Computed values

When monoclinic LiAcIrO$_5$ in C2/c is calculated with r2SCAN, the nearest neighbours (Li–O) is 1.87 Å, the nearest neighbours (Ir–O) is 1.91 Å and the nearest neighbours (Ac–O) is 2.51 Å.
We ran r²SCAN+rVV10 on trigonal KZnPuCl$_6$ in P-31c and found that its nearest neighbours (Zn–Cl) is 2.47 Å, its nearest neighbours (Pu–Cl) is 2.73 Å and its nearest neighbours (K–Cl) is 3.08 Å.
We ran r2SCAN on tetragonal LaNi$_2$Sb$_2$ in P4/nmm and found that its nearest neighbours (Ni–Sb) is 2.54 Å and its nearest neighbours (La–Ni) is 3.28 Å.
When monoclinic Tl$_2$HoErSe$_4$ in P2/m is calculated with r²SCAN+rVV10, the nearest neighbours (Er–Se) is 2.84 Å, the nearest neighbours (Ho–Se) is 2.85 Å and the nearest neighbours (Tl–Se) is 3.28 Å.
We ran r2SCAN on cubic CsNa$_3$Hg$_4$F$_{12}$ in Im-3 and found that its nearest neighbours (Na–F) is 2.25 Å, its nearest neighbours (Hg–F) is 2.30 Å and its nearest neighbours (Cs–F) is 3.14 Å.
When orthorhombic Ti$_2$NiC in Cmcm is calculated with r2SCAN, the nearest neighbours (Ti–C) is 2.06 Å and the nearest neighbours (Ni–Ni) is 2.36 Å.
We ran r²SCAN+rVV10 on orthorhombic TlCeFeS$_3$ in Cmcm and found that its nearest neighbours (Fe–S) is 2.31 Å, its nearest neighbours (Ce–S) is 2.80 Å and its nearest neighbours (Tl–S) is 3.26 Å.
When tetragonal Hf$_3$Ni$_4$Sb$_4$ in I-42m is calculated with r2SCAN, the nearest neighbours (Hf–Ni) is 2.56 Å and the nearest neighbours (Ni–Sb) is 2.57 Å.
When tetragonal Ni$_{21}$Zn$_2$B$_{20}$ in I4/mmm is calculated with r2SCAN, the nearest neighbours (B–B) is 1.76 Å, the nearest neighbours (Ni–B) is 1.96 Å and the nearest neighbours (Ni–Zn) is 2.43 Å.
When FeSb4O12 in P1 is calculated with r²SCAN+U, the nearest neighbours (Sb–O) is 1.91 Å and the nearest neighbours (Fe–O) is 1.95 Å.
We ran r²SCAN+rVV10 on trigonal KPbBiBr$_6$ in P-31c and found that its nearest neighbours (Bi–Br) is 2.87 Å, its nearest neighbours (Pb–Br) is 3.02 Å and its nearest neighbours (K–Br) is 3.24 Å.
We ran r2SCAN on tetragonal GdTcSi in P4/nmm and found that its nearest neighbours (Tc–Si) is 2.46 Å and its nearest neighbours (Gd–Tc) is 2.95 Å.
We ran r²SCAN+U+rVV10 on Rb2MnInI6 in P-1 and found that its nearest neighbours (Mn–I) is 2.81 Å, its nearest neighbours (In–I) is 3.00 Å and its nearest neighbours (Rb–I) is 3.70 Å.
We ran r2SCAN on monoclinic BaSrSn$_4$ in P2/m and found that its nearest neighbours (Sn–Sn) is 2.91 Å, its nearest neighbours (Sr–Sn) is 3.39 Å and its nearest neighbours (Ba–Sn) is 3.45 Å.
When tetragonal MgMn$_2$S$_4$ in I4$_1$/amd is calculated with r2SCAN, the nearest neighbours (Mn–S) is 2.36 Å and the nearest neighbours (Mg–S) is 2.44 Å.
We ran r²SCAN+rVV10 on monoclinic C$_{15}$H$_{12}$BrNO in P2$_1$ and found that its nearest neighbours (H–N) is 1.01 Å, its nearest neighbours (C–H) is 1.08 Å, its nearest neighbours (C–O) is 1.24 Å, its nearest neighbours (C–C) is 1.34 Å, its nearest neighbours (C–N) is 1.36 Å and its nearest neighbours (C–Br) is 1.91 Å.
We ran r2SCAN on Sr2PdPt4In3 in P-4m2 and found that its nearest neighbours (Pt–In) is 2.65 Å, its nearest neighbours (Pd–Pt) is 2.77 Å and its nearest neighbours (Sr–Pt) is 3.18 Å.
We ran r2SCAN on tetragonal BaIn$_4$Ge$_2$ in P4$_2$/mnm and found that its nearest neighbours (In–Ge) is 2.87 Å and its nearest neighbours (Ba–Ge) is 3.57 Å.
We ran r2SCAN on tetragonal Sc$_2$CoCu in P4/mmm and found that its nearest neighbours (Sc–Co) is 2.72 Å and its nearest neighbours (Sc–Cu) is 2.81 Å.
When HfV3In2C2 in P3m1 is calculated with r2SCAN, the nearest neighbours (V–C) is 2.05 Å, the nearest neighbours (Hf–C) is 2.23 Å and the nearest neighbours (V–In) is 2.92 Å.
We ran r2SCAN on SrNiPtGe2 in I-4m2 and found that its nearest neighbours (Ni–Ge) is 2.45 Å, its nearest neighbours (Pt–Ge) is 2.45 Å and its nearest neighbours (Sr–Ge) is 3.32 Å.
We ran r2SCAN on triclinic Hf$_2$ON$_2$ in P1 and found that its nearest neighbours (Hf–N) is 2.03 Å and its nearest neighbours (Hf–O) is 2.07 Å.
We ran r2SCAN on monoclinic Na$_3$SmDy$_2$S$_6$ in C2/m and found that its nearest neighbours (Dy–S) is 2.75 Å, its nearest neighbours (Sm–S) is 2.80 Å and its nearest neighbours (Na–S) is 2.89 Å.
When tetragonal Ca$_2$La$_4$Sb$_3$O$_2$ in I4/mmm is calculated with r²SCAN+rVV10, the nearest neighbours (Ca–O) is 2.34 Å, the nearest neighbours (La–O) is 2.49 Å, the nearest neighbours (Ca–Sb) is 3.17 Å and the nearest neighbours (La–Sb) is 3.26 Å.
We ran r2SCAN on monoclinic Zn(HSO$_4$)$_2$ in P2$_1$/c and found that its nearest neighbours (H–O) is 0.99 Å, its nearest neighbours (S–O) is 1.45 Å and its nearest neighbours (Zn–O) is 2.06 Å.
When triclinic C$_9$H$_9$N$_5$O in P-1 is calculated with r²SCAN+rVV10, the nearest neighbours (H–N) is 1.02 Å, the nearest neighbours (C–H) is 1.08 Å, the nearest neighbours (C–O) is 1.25 Å, the nearest neighbours (N–N) is 1.30 Å and the nearest neighbours (C–N) is 1.31 Å.
We ran r2SCAN on monoclinic Na$_2$Ca$_3$PuO$_6$ in C2/m and found that its nearest neighbours (Pu–O) is 2.24 Å, its nearest neighbours (Ca–O) is 2.32 Å and its nearest neighbours (Na–O) is 2.46 Å.
We ran r2SCAN on tetragonal ScRh$_4$Zn$_8$ in I4/mmm and found that its nearest neighbours (Rh–Zn) is 2.53 Å and its nearest neighbours (Sc–Zn) is 2.76 Å.
When Ba2Ti2O5 in Imma is calculated with r²SCAN+U, the nearest neighbours (Ti–O) is 1.89 Å and the nearest neighbours (Ba–O) is 2.74 Å.
When monoclinic CsRb$_2$TlBr$_4$ in P2/m is calculated with r²SCAN+rVV10, the nearest neighbours (Rb–Br) is 3.37 Å, the nearest neighbours (Tl–Br) is 3.39 Å and the nearest neighbours (Cs–Br) is 3.51 Å.
We ran r2SCAN on tetragonal BaIrAgGa$_2$ in P4/mmm and found that its nearest neighbours (Ir–Ga) is 2.38 Å, its nearest neighbours (Ir–Ag) is 2.69 Å and its nearest neighbours (Ba–Ag) is 3.36 Å.
We ran r2SCAN on tetragonal SrNiRuGe$_2$ in I-4m2 and found that its nearest neighbours (Ni–Ge) is 2.40 Å, its nearest neighbours (Ru–Ge) is 2.40 Å and its nearest neighbours (Sr–Ge) is 3.26 Å.